When Zn substituting for Al in Nb2Al (I4/mcm) (1 in 16) is calculated with WC (remark: doubtful: it includes the strain energy of another functional's geometry), the substitutional energy is 0.39 eV.

When an Ir-for-Al substitution (next to 9 Al and 3 Mn) in γ2-Mn5Al8 (1 in 16) is calculated with HSE06 hybrid DFT (remark: doubtful), the substitutional energy is -3.12 eV.

We ran GAM on a Fe-for-Cd substitution in chalcopyrite CdSnAs2 (1 in 8) (remark: doubtful: it includes the strain energy of another functional's geometry) and found that its substitutional energy is 1.32 eV.

When a Cr-for-Pb substitution in alpha-PbO2 (1 in 8) is calculated with r2SCAN meta-GGA (remark: doubtful), the substitutional energy is -2.36 eV.